First-principles data

WC predicts that calcite CaCO3 (strained +1.5% in shear between [1-100] and [0001]) has an E_strain of 0.290 meV/atom and a shear component of the stress tensor of 0.501 GPa. GFN1-xTB (tight binding) predicts that rocksalt TiN [Fm-3m, No. 225] (ε_biax = +2% in the (001) plane) has an E_strain of 9.190 meV/atom and an average in-plane stress (tensile positive) of 7.076 GPa. SevenNet-0 (machine-learned potential) predicts that NiPt [R-3m] (+2% biaxial strain in the (0001) plane) has an E_strain of 13.55 meV/atom and an average in-plane stress (tensile positive) of 7.522 GPa. PBE+D3(BJ) gives trigonal CdZnSSe [P3m1, No. 156] (ε_biax = -2.4% in the (0001) plane) an E_strain of 9.397 meV/atom and an average in-plane stress (tensile positive) of -2.674 GPa. GGA-PBE gives rhombohedral ScIn3O6 [R3, No. 146] (ε_biax = -0.8% in the (0001) plane) an E_strain of 1.660 meV/atom and an average in-plane stress (tensile positive) of -2.466 GPa. MACE-MPA-0 (machine-learned potential) predicts that rocksalt SnSb (uniaxial [111] strain of +2%) has an E_strain of 1.216 meV/atom and an axial stress under uniaxial loading (tensile positive) of 0.681 GPa. non-SCC DFTB (tight binding) gives w-BN [P6_3mc, No. 186] (uniaxial [11-20] strain of -3%) an E_strain of 13.43 meV/atom and an axial stress under uniaxial loading (tensile positive) of -23.53 GPa. MACE-MPA-0 (machine-learned potential) predicts that GdCuSn [P63mc] (+2% uniaxial strain along [1-100]) has an E_strain of 3.102 meV/atom and an axial stress under uniaxial loading (tensile positive) of 2.209 GPa. GGA-PBE predicts that Si2C3 [I-4m2] (+5.4% shear strain between [110] and [001]) has an E_strain of 20.13 meV/atom and a shear component of the stress tensor of 12.48 GPa. GGA-PBE gives bronze-phase TiO2 (ε_biax = -0.8% in the (001) plane) an E_strain of 1.685 meV/atom and an average in-plane stress (tensile positive) of -2.679 GPa. CHGNet 0.3.0 (machine-learned potential) gives orthorhombic NbW2Si6 [Fmmm, No. 69] (+2% axial strain along [001] at fixed cross-section) an E_strain of 3.992 meV/atom and an axial stress under uniaxial loading (tensile positive) of 4.422 GPa. GGA-PBEsol predicts that an isolated sheet of ordered SnS1.5Se0.5 (+3% uniaxial strain along the shortest lattice vector) has an E_strain of 6.653 meV/atom and a σ_2D (uniaxial, tensile positive) of 1.784 N/m.